NaZnAsO₄ in #173 / r²SCANh / volume 14 Å³ per atom